Calculated properties

formula, symmetry, case, theory, remark, ΔE_sub [eV]
In2 Mg1 Rh3, P-3m1, "Zn-for-In substitution, 1 in 12", DFT-r2SCAN, -, 0.49
HfTa5C6, P-3m1, "Sc substituting for Hf, 1 in 4", DFT-r2SCAN, doubtful, 0.04
Cu1 O4 Y2, Cmce, "Zr-for-Y substitution, 1 in 8", rev-vdW-DF2, doubtful: it includes the strain energy of another functional's geometry, -0.99
SC16 GaAs, -, "N-for-As substitution, 1 in 16", WC, doubtful: it includes the strain energy of another functional's geometry, 0.86
Al3 Ga4 In1 P8, Pm, "Ge-for-Ga substitution (site 3 of 3), 1 in 8", r²SCAN+rVV10, -, 1.81
Ga1 Se4 Ta4 Te4, F-43m, "Al-for-Ga substitution, 1 in 4", DFT-HSE06, -, -0.27
half-Heusler TiPtGe, -, "Br-for-Ge substitution, 1 in 8", optB86b-vdW, doubtful: it includes the strain energy of another functional's geometry, 3.19
C3 Si1 Ti8, R-3m, "Ta-for-Ti substitution (3-fold site), 1 in 16", PET-OMat-S (machine-learned potential), -, 0.30
Ag1 Ga1 Hg2 Se4, I-42m, "Bi-for-Hg substitution, 1 in 8", DFT-PBEsol, doubtful, 0.89
IrSn, P-3m1, "Ti substituting for Sn, 1 in 18", DFT-r2SCAN, -, -0.34
Pd4 Si3 Sr2 Zn1, P-4m2, "Sb-for-Si substitution (4-fold site), 1 in 12", r²SCAN+rVV10, -, -0.43
Ag1 Cu1 La2, Pmn21, "Pt-for-Ag substitution, 1 in 8", r²SCAN+D3(BJ)-ATM+SOC, doubtful: it includes the strain energy of another functional's geometry, -2.16
A15 Nb3Rh, -, "Ta-for-Nb substitution, 1 in 24", r²SCAN+SOC, -, -0.07
delta-SrSiO3, -, "Ba-for-Sr substitution (site 3 of 3), 1 in 6", SevenNet-l3i5 (machine-learned potential), -, 0.04
B2 RhAl, -, "Re-for-Al substitution, 1 in 16", DFT-r2SCAN, -, 4.49
Mo1 Sb1 Ti2, P4/mmm, "Zr-for-Ti substitution, 1 in 16", DFT-PBEsol, -, 0.22
TaV2 Laves phase, Fd-3m, "Cd-for-vanadium substitution, 1 in 16", MACE-MPA-0 (machine-learned potential), -, 1.90
La1 Ni6 Si4, P-6m2, "In-for-Si substitution (9-fold site), 1 in 12", DFT (LDA), doubtful: it includes the strain energy of another functional's geometry, 1.96
Ba8 P1 Pd3, R-3m, "Se-for-P substitution, 1 in 4", DFT-PBEsol, -, -1.41
Ga3 Nb1 Ti4, I4/mmm, "Ge-for-Ga substitution (14-fold site), 1 in 12", PET-MAD-S 1.6 (machine-learned potential), doubtful: it relaxed to a cell whose proportions differ from the given one's by over 8%, -0.27
D019 WIr3, P63/mmc, "Al substituting for W, 1 in 6", PET-MAD-S 1.6 (machine-learned potential), -, -0.82
Hf4Co7Ge6, Im-3m, "Cd substituting for Ge, 1 in 12", MS-B86bl, doubtful: it includes the strain energy of another functional's geometry, 1.99
Pb1 Te3 Tl4, I4/mcm, "Br-for-Te substitution (8-fold site), 1 in 12", BLYP, doubtful: it includes the strain energy of another functional's geometry, -0.45
In1 Pt6 Sc1, P4/mmm, "Al-for-In substitution, 1 in 4", DFT-r2SCAN, -, -1.01
P3 Sc4 Te1, P63/mmc, "Se-for-P substitution (site 1 of 2), 1 in 18", DFT-r2SCAN, -, -0.59
Ga3 In3 Se8, R-3m, "Cl-for-Se substitution (next to 2 Ga and 2 In), 1 in 16", DFT-r2SCAN, -, -0.13
FeZn6, Fm-3m, "Ni substituting for Fe, 1 in 4", DFT-PBEsol, -, 0.07
Al6PAs4Sb, Pm, "Te substituting for Sb, 1 in 4", DFT-HSE06, doubtful: it includes the strain energy of another functional's geometry, 0.44
Ba1 In2 O4, P21/m, "Tl-for-In substitution (site 1 of 2), 1 in 8", MACE-MPA-0 (machine-learned potential), -, 2.18
Co4 Ga1 Ge3 Y2, P-4m2, "Si-for-Ga substitution, 1 in 4", DFT-PBEsol, -, -0.81
C6 Ta5 W1, C2/m, "Ge-for-C substitution (next to 4 Ta and 2 W), 1 in 18", DFT-r2SCAN, doubtful, 3.79
Cd1 In2 O6 Sn1, R3, "Pb-for-In substitution (site 1 of 2), 1 in 6", r²SCAN+SOC, doubtful: it includes the strain energy of another functional's geometry, 2.96